Calculated properties

| Compound | Space group | Theory | Unit cell dimension a [angstrom] | c [angstrom] | Theoretical density [g/cc] | Mean nearest-neighbor separation [angstrom] | Minimum distance from Sn to its nearest neighbors [angstrom] | Maximum first-shell bond length around tin [angstrom] |
|---|---|---|---|---|---|---|---|---|
| HfSnSSe₃ | P3m1 | HSE06+D3 | 3.733 | 12.53 | 6.218 | 2.637 | 2.586 | 2.673 |